Ba₄AsBr₄Cl [Immm, no. 71] was studied in optB86b-vdW (remark: doubtful: it includes the strain energy of another functional's geometry), where its Ba<sub>4</sub>AsBr<sub>5</sub>–Ba<sub>4</sub>AsCl<sub>5</sub> mixing energy (Immm endmembers as reference) equals 4.841 meV per atom.